According to revPBE, β-thorium disilicide has a unit cell dimension a of 4.146 Å and a c-axis length of 4.174 Å. When it is measured, a = 4.136, c = 4.126 Å (AlB2 type, low-temperature form). At the r²SCANh level, wolframite-type zinc tungsten oxide shows a high-frequency dielectric constant ε∞ of 4.60. At the B3LYP level, 3C-carborundum shows a theoretical smallest direct gap of 6.34 eV. Experiment gives it a smallest direct gap of 5.8 eV (3C, X5v-X1c critical point transition, assigned with band calculation, reflectivity). At the HSEsol level, CaFe4Sb12 skutterudite (remark: perhaps far from converged in the k-mesh) shows a Debye temperature θD of 317 K. According to HSEsol, α-trizinc diphosphide (space group P42/nmc, No. 137) has a formation energy of -0.26 eV/atom. In the lab, it shows a formation enthalpy of -0.33 eV/atom (298 K). At the BEEF-vdW level, fluorite calcium difluoride shows a shear modulus of a randomly oriented polycrystal of 35.6 GPa, an aggregate Young's modulus of 91.1 GPa, an isotropic Poisson's ratio of 0.281, a c11 of 145 GPa, a c12 of 31.6 GPa and a c13 of 31.6 GPa. As measured, it has a shear modulus of 42.4 GPa (fluorite, 298 K, Voigt-Reuss-Hill average), a Young's modulus of 96 GPa, a Poisson's ratio of 0.29 (fluorite, isotropic polycrystal average), a C11 of 164.2 GPa (298 K, adiabatic) and a C12 of 47 GPa (single crystal, 298 K). According to HSE06, Ba2GdInSe5 (space group Cmc21, No. 36) (remark: in its own antiferromagnetic order) has a magnetic moment per atom of 0.00 μB/atom. According to B3LYP, sillenite bismuth silicon oxide has a theoretical smallest direct gap of 4.30 eV.